* zincblende GaAs, Ta at an interstitial site (Ta_i), charge +2, spin 3/2, about Td symmetry, nucleus: Ga with 4 As at 2.44 to 2.47 Å, 6.22 Å from the atom with the most spin, mean of 12 alike: hybrid DFT (HSE06) (remark: the isotropic part lacks core polarization) ⁶⁹Ga A-tensor eigenvalue of least magnitude 2.40 MHz, ⁶⁹Ga principal hyperfine coupling constant (second largest in magnitude) 2.52 MHz, largest-magnitude principal value of the ⁶⁹Ga hyperfine tensor 2.85 MHz
* zincblende GaP, W on the Ga site (W_Ga), charge +1, spin 1, about Td symmetry, nucleus: Ga with 4 P at 2.35 to 2.40 Å, 3.89 Å from the atom with the most spin, mean of 12 alike: hybrid DFT (HSE06) (remark: the isotropic part lacks core polarization) ⁶⁹Ga A-tensor eigenvalue of least magnitude 53.0 MHz, ⁶⁹Ga principal hyperfine coupling constant (second largest in magnitude) 53.0 MHz, largest-magnitude principal value of the ⁶⁹Ga hyperfine tensor 64.2 MHz
* wurtzite GaN in P63mc, #186, complex formed by Be on the Ga site and a Ga vacancy defect (Be_Ga–Vac_Ga), charge -2, spin 1, about C1 symmetry, nucleus: Ga with 4 N at 1.93 to 1.97 Å, 1.93 Å from the atom with the most spin: hybrid DFT (HSE06) (remark: the isotropic part lacks core polarization) ⁶⁹Ga A-tensor eigenvalue of least magnitude -54.1 MHz, ⁶⁹Ga principal hyperfine coupling constant (second largest in magnitude) -59.4 MHz, largest-magnitude principal value of the ⁶⁹Ga hyperfine tensor -61.3 MHz
* monoclinic Ga2O3, Ta on the Ga site (Ta_Ga), charge +1, spin 1/2, on the Ga site with 6 O at a mean 2.00 Å, about Cs symmetry, nucleus: Ga with 4 O at 1.82 to 1.90 Å, 3.38 Å from the atom with the most spin: hybrid DFT (HSE06) (remark: sensitive to the k-mesh; the isotropic part lacks core polarization) ⁶⁹Ga A-tensor eigenvalue of least magnitude 10.7 MHz, ⁶⁹Ga principal hyperfine coupling constant (second largest in magnitude) 10.8 MHz, largest-magnitude principal value of the ⁶⁹Ga hyperfine tensor 12.6 MHz
* 4H-SiC, complex formed by Cl on the C site and Ga on the Si site (Cl_C–Ga_Si), 4H polytype, charge +1, spin 1/2, on the hexagonal site of C and the hexagonal site of Si, about Cs symmetry, nucleus: Ga with 3 C at 1.93 Å and 1 Cl at 2.36 Å, part of the defect, 3.9 Å from the atom with the most spin: hybrid DFT (HSE06) (remark: rough, as it's sensitive to the k-mesh; the isotropic part lacks core polarization) ⁶⁹Ga A-tensor eigenvalue of least magnitude 4.50 MHz, ⁶⁹Ga principal hyperfine coupling constant (second largest in magnitude) 4.65 MHz, largest-magnitude principal value of the ⁶⁹Ga hyperfine tensor 4.96 MHz
* bixbyite In2O3, complex formed by Ga on the In site and Mg on the In site (Ga_In–Mg_In), charge 0, spin 1/2, on the In site with 6 O at a mean 2.18 Å and the In site with 6 O at a mean 2.19 Å, about C1 symmetry, nucleus: Ga with 6 O at 2.00 to 2.15 Å, part of the defect, 2.15 Å from the atom with the most spin: hybrid DFT (HSE06) (remark: a lower, rearranged state exists; the isotropic part lacks core polarization) ⁶⁹Ga A-tensor eigenvalue of least magnitude -44.2 MHz, ⁶⁹Ga principal hyperfine coupling constant (second largest in magnitude) -45.4 MHz, largest-magnitude principal value of the ⁶⁹Ga hyperfine tensor -46.7 MHz